First-principles data

ordered BaSi0.25Ge0.75O3 in P1 by MACE-MPA-0 (machine-learned potential) => formation enthalpy -2.61 eV per atom
WTiTe3Se, freestanding sheet by GGA-PBE => formation enthalpy -0.35 eV per atom
IrPtCu2Al8 in P422 by GGA-PBEsol => formation enthalpy -0.45 eV per atom
hexagonal GaTe in P63/mmc by r2SCAN+D3(BJ) (remark: doubtful: it includes the strain energy of another functional's geometry) => formation enthalpy -0.42 eV per atom; vs observed: GaTe (C2/m): formation enthalpy = -78.8 kJ/mol (298 K, calorimetry)
silver copper oxide (AgCu3O2) in Cmce by GGA-PBEsol (remark: doubtful: it includes the strain energy of another functional's geometry) => formation enthalpy -0.28 eV per atom
FeCoNi intermetallic in Imm2 by GGA-PBEsol => formation enthalpy 0.01 eV per atom
MoSeTe in R3m, sheet, 1 layer by MACE-MPA-0+D3(BJ) (machine-learned potential) => formation enthalpy -0.35 eV per atom
HfWVC3 in P3m1 by PET-OMAD-S (machine-learned potential) => formation enthalpy -0.47 eV per atom